DFT-PBEsol gives Mn4P3 (space group C2/m, monoclinic) (using the Mn4As3 cell parameters) a net moment of 1.27 μB per atom.
r²SCAN+SOC predicts that beta-manganese pyrovanadate (biaxially strained by -1.6% in the (001) plane) has a net moment of 0.91 μB per atom.
PET-MAD-S 1.6 (machine-learned potential) gives Nb5Mo3 (space group P4/mmm) a shear modulus (Hill average) of 53.08 GPa, a Young's modulus (Hill average) of 140.9 GPa, an elastic constant C11 of 251.9 GPa, an elastic constant C12 of 80.18 GPa, an elastic constant C13 of 85.14 GPa and an elastic constant C33 of 223.4 GPa.
DFT-PBEsol gives Ga2ZrO5 (space group Cmcm, orthorhombic) an energy of formation of -2.48 eV per atom.